According to r2SCAN+U, FeS2O6 (P-1) has a free path beyond which half of the heat is carried at 300 K by the Boltzmann equation in r2SCAN+U of 20.3 nm and a share of the heat-carrying phonons' scattering that is by four-phonon collisions at 300 K by the Boltzmann equation in r2SCAN+U of 27.1 %. According to r2SCAN+U, rhombohedral Mo2 O3 (R-3c) has a free path beyond which half of the heat is carried at 300 K by the Boltzmann equation in r2SCAN+U of 101.7 nm and a share of the heat-carrying phonons' scattering that is by four-phonon collisions at 300 K by the Boltzmann equation in r2SCAN+U of 2.0 %.